Calculated properties

Calculations on the gas-phase reaction Ti(OMe)4 → TiH(OMe)3 + HCHO with r2SCAN-D4//PBE0-D3(BJ) (remark: not checked against measurements; the saddle lies below the separated products) yield an enthalpy of activation at 298 K (one step) of 228.2 kJ mol⁻¹.
With r²SCAN, we obtain for an O atom (bonded to 1 Ga and 2 Zn; 3.73 Å from the defect) at an O vacancy (charge +2; the missing O was bonded to 2 In and 1 Zn; nearest metals In at 2.2 Å, In at 2.4 Å, Zn at 2.6 Å, Zn at 3.7 Å and Zn at 3.7 Å) in underdense amorphous InGaZnO4 of density 5.53 g/cm³ (remark: not checked against measurements; a learned potential made the glass; without the cell's charged background, about 0.2 eV higher per unit of positive charge; with the core hole its sign may differ) an O 1s XPS binding energy shift (initial-state approximation) referenced to the mean of all O sites in the defect-free film of 0.21 eV and a ΔE_B(O 1s, initial state) with respect to the same site in the defect-free cell of 0.24 eV.
With HSE06-D3//r2SCAN+rVV10, we obtain for benzotriazole adsorbed on Si(100)-(2×1), with one OH and one H on each dimer, and every OH on the same side of the row (not dissociated, surface concentration 0.85E14 cm-2) (remark: not checked against measurements) an E_ads (negative for stable adsorption) of -0.95 eV.
With rev-vdW-DF2//r2SCAN+rVV10, we obtain for the reaction Cl* + H* → HCl(g) (recombinative desorption) at the two atoms of one dimer (Si-Cl and Si-H) on H-precovered Si0.75Ge0.25(001)-(2×1), reaction site excepted, under −1.0% epitaxial strain to match Si (surface supercell of 2.36 nm²) (remark: r2SCAN+rVV10 missed its lab check on barriers; one random arrangement of the alloy; the saddle may be that of another motion) a ΔE‡ of 2.54 eV, a barrier for the back reaction of the adsorbed products of 0.01 eV and an effective energy barrier including the desorption step (largest climb from any state to any later state) of 2.76 eV.
With r²SCAN, we obtain for palladium on an osmium site at an I2-type (0001) stacking fault in Os [P6_3/mmc] (remark: this method missed its lab check; the reference site may not be converged) a change in fault energy per 1% of sites, estimated for a dilute random solid solution of -26.1 mJ/m².
With PBEsol (partly with r2SCAN force constants) + T-matrix and Boltzmann transport, we obtain for Al on Ga's site in wurtzite GaN [P63mc] (neutral, 1e20 defects/cm³) (remark: the same calculation in r2SCAN missed its lab check) an average inverse relaxation time for phonon-defect scattering at 1 THz (force-constant change ΔK only) of 0.00051 ns⁻¹, an average inverse relaxation time for phonon-defect scattering at 1.5 THz (force-constant change ΔK only) of 0.0028 ns⁻¹, an average inverse relaxation time for phonon-defect scattering at 2 THz (force-constant change ΔK only) of 0.010 ns⁻¹, an average inverse relaxation time for phonon-defect scattering at 3 THz (force-constant change ΔK only) of 0.081 ns⁻¹, an average inverse relaxation time for phonon-defect scattering at 4 THz (force-constant change ΔK only) of 0.73 ns⁻¹ and an average inverse relaxation time for phonon-defect scattering at 6 THz (force-constant change ΔK only) of 4.7 ns⁻¹.
Calculations on perovskite SrTiO3 with 1 Sr replaced by Mg in a supercell of 4 formula units (stress-free, space group Pm) with r2SCAN+rVV10 (remark: not checked against measurements) yield a Sr-site ECoN of 9.6, a maximum displacement of strontium atoms from their ideal sites of 0.29 Å, a mean bond distance around Ti of 1.926 Å, a minimum Ti bond distance d_min of 1.789 Å, a Ti-site ECoN of 5.2 and a maximum displacement of titanium atoms from their ideal sites of 0.27 Å.
With r2SCAN+rVV10//rev-vdW-DF2, we obtain for SiH3/PtSi(011), Si-terminated (axes b < a < c) (A = 1.58 nm²) (remark: not checked against measurements) an adlayer formation energy per adsorbate at 7.6/nm², with gaseous SiH4 and H2 as reference states of -0.62 eV, an adlayer formation energy per adsorbate at 8.9/nm², with gaseous SiH4 and H2 as reference states of -0.35 eV and an adlayer formation energy per adsorbate at 10.1/nm², with gaseous SiH4 and H2 as reference states of -0.10 eV.
Calculations on the removal of one surface atom as AlBr(g) on Br adsorbed on clean Al(111), coverage 7.3 nm⁻² (cell area 0.83 nm²) with rev-vdW-DF2//r2SCAN+rVV10 (remark: not checked against measurements; a rebuilt layer, which a real surface needn't reach; an upper bound) yield a removal energy at the easiest site found, with any ligands taken from the surface of 2.00 eV.
With rev-vdW-DF2, we obtain for substitutional Br at the Ni site 3.3 Å below the Ni/Si-terminated NiSi(010) surface (axis convention b < a < c) (remark: this method missed its lab check on pure metals; metastable, as a structure with a displaced host atom lies lower) an E_sub (Br from HBr(g) − ½ H2(g), Ni to FM bulk Ni) of 5.12 eV.
With PBE0-D3(BJ)//ωB97X-D3(BJ), we obtain for gaseous Te(OEt)2 (name: diethoxotellurium) (remark: not checked against measurements) a vertical IP of 8.03 eV, an adiabatic IP of 7.65 eV, an EA (adiabatic) of 1.24 eV and a vertical detachment energy of the anion of 2.70 eV.
With r2SCAN ΔSCF on HSE06 geometries, we obtain for a Ga atom (bonded to 2 O at 1.82 to 1.88 Å and 2 As at 2.39 to 2.42 Å; 0.8 Å into the GaAs from the interface) in a stack of Ga-terminated GaAs(001)/HfO2 heterostructure (remark: atoms' shifts narrowly missed their lab check; one small model of the interface) a gallium 2p binding energy minus its average over the interior of the GaAs of 0.00 eV.
With ωB97M(2)//PBE0-D3(BJ), we obtain for the gas-phase reaction Zr(NMe2)3(NEtMe) → Zr(NHMe)(NMe2)3 + C2H4 (remark: not checked against measurements) an enthalpy of activation at 298 K (one step) of 274.6 kJ mol⁻¹.
With r2SCAN+rVV10//rev-vdW-DF2, we obtain for the reaction RuO(dmbd)* → RuO* + dmbd* on Ru(10-11) (dmbd: 2,3-dimethylbutadiene) (remark: this method puts whole depositions too far uphill) a ΔE_rxn (species adsorbed separately) of -0.15 eV.
With r2SCAN+rVV10, we obtain for the reaction O-[C5H13O2Si]* + Ru(EtCp)2 → O-Ru(EtCp)* + [C5H13O2Si]EtCp (Ru(EtCp)2 = bis(ethylcyclopentadienyl)ruthenium) at a full inhibitor layer of trimethoxy(propyl)silane (bound by Si(nPr)(OMe)3 + H* → SiC5H13O2* + CH4O; 2.0 per nm²), less one molecule per cell, on native oxide of tungsten, modeled as amorphous WO3 with 4.1 OH per nm² (supercell area of 1.46 nm²) (remark: not checked against measurements; from a constrained structure, not a true saddle; one patch of a glass that a learned potential made) a transition-state energy relative to the separated reactants of 4.28 eV and an E_TS − E_IS, with the adsorbed state as initial state (IS) of 5.32 eV.
With transition-state theory on rev-vdW-DF2//r2SCAN+rVV10, we obtain for the reaction Mo(MeCp)(CO)2(NO) → O* + C8H7MoNO2* (Mo(MeCp)(CO)2(NO) = dicarbonyl(methylcyclopentadienyl)(nitrosyl)molybdenum) at a full inhibitor layer of butanethiol (bound by BuSH → C4H9S* + ½ H2; 5.9 per nm²) on clean Mo(110) (1.54 nm² surface unit cell, gas-phase pressure of 10 Pa) (remark: not checked against measurements; from a constrained structure, not a true saddle; the final products' energy is unknown; the top may be a constrained point on the way into the layer; with estimated vibrations) a base-10 logarithm of the per-site net rate in s⁻¹ at 150 °C, assuming no competing reactions of -48.5, a base-10 logarithm of the per-site net rate in s⁻¹ at 250 °C, assuming no competing reactions of -40.0 and a base-10 logarithm of the per-site net rate in s⁻¹ at 350 °C, assuming no competing reactions of -34.2.